First-principles data

At the PBEsol+U level, ZnCdNi$_{4}$O$_{8}$ in #216 shows a density of states within about 0.4 eV of the Fermi level of 0.429 states/eV per atom, a spin polarisation near the Fermi level of 99.88 % and a largest spin moment on one atom of 1.336 μB.

According to PBE+D3(BJ), a 2D form of ordered W$_{0.75}$Mo$_{0.25}$S$_{2}$ in #8 (1-layer) has a mean electron mass of 0.42 m_e.